DFT results

short-circuited Mo(110)/Hf0.5Zr0.5O2(001)/Mo(110) capacitor with a polar Pca2_1 film, 8 cation planes thick, ordered alloy, bcc Mo strained to fit the film, abrupt single-domain model, polarization counted from cubic fluorite, with W in place of all the outermost cations and 1 O added for each outermost cation at its top interface, polarized toward the top interface
functional: TASK on r2SCAN+rVV10 geometries
remark: not checked against measurements
shift in the top-electrode electron injection barrier, referenced to the stoichiometric interface: 0.18 eV